First-principles data

orthorhombic YFeAl4 (Pmma) | mBEEF | DOS near E_F (about ±0.4 eV): 0.474 states/eV per atom